First-principles data

Within r2SCAN meta-GGA, Ti3ON3 (I-43m) is found to have a shear modulus of 126 GPa and a Young's modulus of 305 GPa. monoclinic lutetium titanium oxide (LuTiO₃) (Cc) was studied in r2SCAN+U, where its shear modulus equals 68 GPa and its Young's modulus equals 180 GPa. Within r2SCAN meta-GGA, cubic lithium barium technetium oxide (LiBa₂TcO₆) (Fm3̄m) is found to have a shear modulus of 49 GPa and a Young's modulus of 126 GPa. tetragonal Fe-Pt-Be compound FePtBe₂ (I4/mmm) was studied in r2SCAN meta-GGA, where its shear modulus equals 78 GPa and its Young's modulus equals 205 GPa. Within r2SCAN meta-GGA, NbV2C2 (R-3m) is found to have a shear modulus of 132 GPa and a Young's modulus of 335 GPa. monoclinic LiAl(SeO₄)₂ (C2/m) was studied in r2SCAN meta-GGA, where its shear modulus equals 40 GPa and its Young's modulus equals 93 GPa. BaLa2SnTe2 (Pmmn) was studied in r2SCAN meta-GGA, where its shear modulus equals 25 GPa and its Young's modulus equals 62 GPa. cubic Zn₁₁P₆S₂ (I4̄3m) was studied in r2SCAN+rVV10, where its shear modulus equals 40 GPa and its Young's modulus equals 103 GPa. tetragonal manganese hydride (Mn₄H₃) (P4̄2m) was studied in r2SCAN meta-GGA, where its shear modulus equals 50 GPa and its Young's modulus equals 124 GPa. Within r2SCAN meta-GGA, full-Heusler Fe2TaAl (Fm-3m) is found to have a shear modulus of 162 GPa and a Young's modulus of 397 GPa. Within r2SCAN+rVV10, BiAs (R-3m) is found to have a shear modulus of 22 GPa and a Young's modulus of 55 GPa. Within r2SCAN meta-GGA, cubic niobium manganese antimonide (NbMnSb) (F4̄3m) is found to have a shear modulus of 70 GPa and a Young's modulus of 173 GPa. Within r2SCAN meta-GGA, orthorhombic strontium cobalt phosphide (SrCo₅P₃) (Cmcm) is found to have a shear modulus of 101 GPa and a Young's modulus of 253 GPa. Within DFT (PBEsol), cubic Pr-Cd compound PrCd₃ (Fm3̄m) is found to have a shear modulus of 26 GPa and a Young's modulus of 70 GPa. tetragonal Gd-Sc-Fe compound GdSc₄Fe₅ (P4/m) was studied in r2SCAN meta-GGA, where its shear modulus equals 29 GPa and its Young's modulus equals 78 GPa. Experimentally, B2O3 (amorphous) has a shear modulus of 6.8 GPa (glass, listed for glass transition range) and a Young's modulus of 17 GPa. Within r2SCAN+rVV10, B₂O₃-I is found to have a shear modulus of 58 GPa and a Young's modulus of 131 GPa. Within DFT (PBEsol), YMn2AlC (Cmcm) is found to have a shear modulus of 67 GPa and a Young's modulus of 172 GPa. Pd3Hg5Te (I-4m2) was studied in r2SCAN+rVV10, where its shear modulus equals 20.8 GPa and its Young's modulus equals 57.8 GPa. triclinic KP₃I₄ (P1̄) was studied in r2SCAN+rVV10, where its shear modulus equals 6 GPa and its Young's modulus equals 15 GPa. Within r2SCAN+U, trigonal iron molybdenum fluoride (FeMoF₆) (P3̄m1) is found to have a shear modulus of 26 GPa and a Young's modulus of 63 GPa. Within r2SCAN meta-GGA, orthorhombic strontium titanium oxide (Sr₄Ti₄O₁₁) (Amm2) is found to have a shear modulus of 92 GPa and a Young's modulus of 232 GPa. Experiment gives MgSiO3 (R-3) a shear modulus of 132 GPa (ilmenite, 298 K, Voigt-Reuss-Hill average). Experiment gives MgSiO3 (phase not stated) a Young's modulus of 90 GPa (ceramic). Within DFT (PBEsol), ilmenite-type MgSiO₃ is found to have a shear modulus of 124 GPa and a Young's modulus of 308 GPa. tetragonal niobium arsenide (Nb₃As) (P4₂/n) was studied in r2SCAN meta-GGA, where its shear modulus equals 68 GPa and its Young's modulus equals 181 GPa. cubic GeV₄S₈ (F4̄3m) was studied in r2SCAN meta-GGA, where its shear modulus equals 46 GPa and its Young's modulus equals 111 GPa. Within r2SCAN+U, tetragonal vanadium fluoride (VF₂) (P4₂/mnm) is found to have a shear modulus of 29 GPa and a Young's modulus of 80 GPa. Within r2SCAN meta-GGA, orthorhombic yttrium vanadium oxide (YVO₃) (Pnma) is found to have a shear modulus of 92 GPa and a Young's modulus of 239 GPa. monoclinic niobium vanadium manganese hydride (NbVMnH) (C2/m) was studied in DFT (PBEsol), where its shear modulus equals 66 GPa and its Young's modulus equals 179 GPa. Within r2SCAN meta-GGA, BaAcGe3 (I-42d) is found to have a shear modulus of 27 GPa and a Young's modulus of 68 GPa. monoclinic Ba₂Sb₂Te₅ (P2₁/c) was studied in r2SCAN meta-GGA, where its shear modulus equals 12 GPa and its Young's modulus equals 29 GPa. SrN (C2/m) was studied in r2SCAN meta-GGA, where its shear modulus equals 28 GPa and its Young's modulus equals 70 GPa. Within r2SCAN meta-GGA, hexagonal Sc-Hf-Fe compound ScHfFe₆ (P6̄m2) is found to have a shear modulus of 79 GPa and a Young's modulus of 201 GPa. Within r2SCAN meta-GGA, tetragonal niobium vanadium oxide (Nb₇V₂O₉) (P4/mmm) is found to have a shear modulus of 143 GPa and a Young's modulus of 358 GPa.